Simulation summary

We ran r2SCAN+rVV10//rev-vdW-DF2 on the reaction SiHI2* → SiHI* + I* on Co/Si-terminated CoSi2(110) (remark: the same calculation in rev-vdW-DF2 missed its lab check) and found that its activation barrier relative to the adsorbed reactant is 0.03 eV.
When Al(CH3)2Cl* → Al(CH3)Cl* + CH3* on Rh(100) is calculated with optB88-vdW//rev-vdW-DF2 (remark: the same calculation in rev-vdW-DF2 missed its lab check; it probably has a faster way to split; the saddle is mainly another motion than the bond's breaking; the top lies below the separated reactants or products), the activation barrier relative to the adsorbed reactant is -0.01 eV and the ETS relative to the gas-phase reactant is -2.16 eV.
When the reaction Ir(EtCp)(cod)* → Ir(cod)* + (EtCp)* on Ir(111) precovered with 5.6 CO per nm² (1.61 nm² cell, cod: 1,5-cyclooctadiene) is calculated with RPBE//rev-vdW-DF2 (remark: the barrier may be too high, as the path starts above the reactants' lowest state; DFT didn't follow the whole path; the reactant is unbound in this method, so this means little), the activation barrier relative to the adsorbed reactant is 1.87 eV.
We ran optB88-vdW//rev-vdW-DF2 on (CH3)3CNH2* dissociation to CH3C(CH2)(CH3)NH2* + H* on CH2CHCHCH2/Ru(0001) with 2.0 CH2CHCHCH2 species/nm² (periodic surface cell of 1.02 square nanometres) (remark: the same calculation in rev-vdW-DF2 missed its lab check on clean surfaces' barriers) and found that its activation barrier relative to the adsorbed reactant is 0.93 eV and its transition-state destabilization relative to the clean surface, both energies referenced to the gas (positive = less stable) is 0.50 eV.
When the breakup of surface-bound SiI3 into surface-bound SiI2 and I fragments on (021)-oriented, Si-terminated C49 TiSi2 (crystal axes chosen so that a < c < b) is calculated with RPBE//rev-vdW-DF2 (remark: the surface itself rearranges; an adsorbate has partly split; DFT didn't follow the whole path; the saddle is mainly another motion than the bond's breaking), the activation barrier relative to the adsorbed reactant is 0.09 eV.
We ran RPBE//rev-vdW-DF2 on the reaction HCOOH* → COOH* + H* on Mo(321) precovered with 3.6 N(CH3)2 per nm² (1.11 nm² cell) and found that its activation barrier relative to the adsorbed reactant is 0.07 eV, its Ea of the reverse step, with the products adsorbed apart as the reference is 1.03 eV and its transition-state destabilization relative to the clean surface, both energies referenced to the gas (positive = less stable) is 0.57 eV.
When the Al(dmap)(CH3)2* → Al(CH3)2* + dmap* step on the aluminum-terminated Ni2Al3(10-11) surface (dmap: 1-dimethylamino-2-propoxide) is calculated with r2SCAN+rVV10//rev-vdW-DF2 (remark: the same calculation in rev-vdW-DF2 missed its lab check; the barrier may be too low, as DFT didn't follow the whole path; DFT didn't follow the whole path), the activation barrier relative to the adsorbed reactant is 0.46 eV and the ETS relative to the gas-phase reactant is -1.18 eV.
We ran RPBE//rev-vdW-DF2 on the MoSi2(110) surface step MoOCl(a) → MoCl(a) + O(a) (tetragonal phase, Mo/Si-terminated) (remark: the saddle has no imaginary mode on a rigid slab) and found that its activation barrier relative to the adsorbed reactant is 1.43 eV.
We ran r2SCAN+rVV10//rev-vdW-DF2 on CH2NH* → CHNH* + H* on the Al-terminated NiAl(100) surface (remark: the same calculation in rev-vdW-DF2 missed its lab check) and found that its activation barrier relative to the adsorbed reactant is 0.82 eV and its ETS relative to the gas-phase reactant is -2.25 eV.
We ran rev-vdW-DF2 on the reaction HfCp2(NH)* → HfCp2* + NH* on Hf/N-terminated HfN(100) (remark: this method missed its lab check; an adsorbate's ring lies on the surface, and has nearly left its metal; the barrier may be far too high, as the path may not begin at the reactant's lowest pose) and found that its activation barrier relative to the adsorbed reactant is 2.08 eV.
We ran RPBE//rev-vdW-DF2 on the reaction CH3CCHNCH3* → CH3NCHCCH2* + H* on Al/Cu-terminated θ-CuAl2(101) (remark: the surface itself rearranges) and found that its activation barrier relative to the adsorbed reactant is 1.41 eV.
When the reaction Ru(dmbd)(CO)3* → Ru(CH3C(CH2)C(CH2)CH2)(CO)3* + H* on Al-terminated RuAl(100) precovered with 6.2 CH3 per nm² (1.61 nm² cell, dmbd: 2,3-dimethylbutadiene) is calculated with optB88-vdW//rev-vdW-DF2 (remark: the same calculation in rev-vdW-DF2 missed its lab check on clean surfaces' barriers; the barrier may be too high, as the path starts above the reactants' lowest state), the activation barrier relative to the adsorbed reactant is 2.13 eV and the ETS relative to the gas-phase reactant is 1.26 eV.